Simulation summary

formula  case  method  remark  avg. bond length (stretching bonds) [Å]  Cartesian IFC between the bonded atoms in the bond direction [eV/Å²]
amorphous SiO$_{2}$ surface carrying 4.1 × 10¹⁴ OH/cm²  band of the C-H stretch of CH bonded to two C and Ru (4 modes per cell) at the reacting site before the step O-H* + O-Ru(EtCp)* → (O)2Ru* + EtCpH (earlier: Ru(EtCp)(dmpd) binds at O-H and loses dmpd as Hdmpd; dmpd = 2,4-dimethylpentadienyl), 1.5 nm² cell  r2SCAN+rVV10  one small patch, and a learned potential made the glass  1.081  33.6